First-principles data

At the HSE06 level, the Sb(Pt) defect (site 1 of 3) in a sheet of Pt₄SSe₇ (sublattice concentration 1/8) shows a calculated max. energy gap near EF of 1.123 eV, a calculated E_gap (HOMO-LUMO) of 0.550 eV and a maximum local spin moment of 0.111 μB.
At the r2SCAN level, monoclinic TiTaVSi₆ (P2, monoclinic) shows a mean density of states in a window of roughly ±0.4 eV centred on EF of 0.295 states/eV per atom.
At the GFN1-xTB (tight binding) level, zinc-blende SiGe (F4̄3m, cubic) shows a compression modulus of 76 GPa.
At the PBE+D3(BJ) level, a neutral Se vacancy in trigonal Se (P3221) (27-atom cell, from the pure elements) (remark: doubtful) shows an E_form of 1.3 eV.
At the r2SCAN+rVV10 level, hexagonal AlB₅N₆ (P6̄2m, hexagonal) (remark: doubtful: it includes the strain energy of another functional's geometry) shows a ΔH_mix relative to BN (P6̄m2) and AlN (P6̄m2) of 162.5 meV per atom.
According to r2SCAN+rVV10, a (112̄0)-oriented surface of rhombohedral Mg₂BeCd₂Te₅ (R3m, rhombohedral) (9.0 Å thin film) has a CBM depth below vacuum of 3.5 eV.
According to PBEsol, the Te(Br) defect in a sheet of AuBr (dopant: Te, 12.5%) (remark: doubtful: the moment doesn't fit the electron count, so bands are partly filled on this k-mesh) has a total spin magnetic moment of the cell of 0.582 μB and a maximum local spin moment of 0.185 μB.
At the PBEsol level, a (112̄0) surface slab of In₂PAs (~10 Å slab cut parallel to the {110} planes of the cubic parent structure) shows a WF of 4.6 eV.
At the PBE+D3(BJ) level, a 2D form of monoclinic BiSb₃Se₂Te₄ (Cm, monoclinic) (number of layers: 2) shows a cleavage energy Ecl of 0.5 J/m2.
According to PBE, the neutral V(B) defect in calcite-type GaBO₃ (40-atom supercell) has a total spin magnetic moment of the cell of 3 μB and a maximum local spin moment of 0.703 μB.
At the MACE-MPA-0 (machine-learned potential) level, cubic Sr₂HfGeO₆ (Fm3̄m, cubic) shows an E_f of -3.0 eV/atom.
At the HSE06@PBE level, a (110) film of BN (about 9 Å thick) shows an E_vac − E_VBM of 7.6 eV.
According to PET-OMAD-S+D3(BJ) (machine-learned potential), a (010)-oriented surface of orthorhombic HfSiO₄ (Cmmm, orthorhombic) (9.7 Å thin film) has a surface energy σ of 2.0 J/m2.
According to LDA, monoclinic Ga₄Se₃S (Cm, monoclinic) has a volume of 23 Å³/atom.
According to LDA, a (112̄0)-oriented surface of hexagonal La₂Ni₂I (P6̄m2, hexagonal) (6.1 Å thin film) has a WF of 3.3 eV.
At the LDA level, the Si(P) defect (site 1 of 5) in rhombohedral Ga₄AlP₅ (R3m, rhombohedral) (dopant: Si, 6.67%) shows a lattice parameter a of 3.832 Å, a cell length c of 46.80 Å, an average bond length at the dopant site (4 nearest neighbors) of 2.351 Å and an atomic volume change ΔΩ/Ω0 of 0.491 %.